Calculated properties

Compound & Symmetry & Method & Energy above this phase of the most stable alternative polymorph from a structure search [meV atom⁻¹] \\
\hline
Cu3ScO6 & Cmmm & a search for other structures (r²SCAN, from learned potentials' guesses) & -21 \\